Computed values

compound, system, functional, remark, infrared intensity per cell for polarization perpendicular to the surface [km/mol]
amorphous SiO2 with 4.1 OH per nm², "band of the rock of CH3 bonded to C (mixed with the N-C stretch of CH2 bonded to C and N; C-C stretch of CH3 bonded to C; the 2nd highest in wavenumber of 3 such; one mode per cell) at the reacting site before the step O-H* + O-Hf(NEtMe)3* → (O)2Hf(NEtMe)2* + HNEtMe (earlier: Hf(NEtMe)4 binds at O-H and loses NEtMe as HNEtMe), 1.5 nm² cell", DFT-PBEsol, "not checked against measurements; one small patch, and a learned potential made the glass", 4.0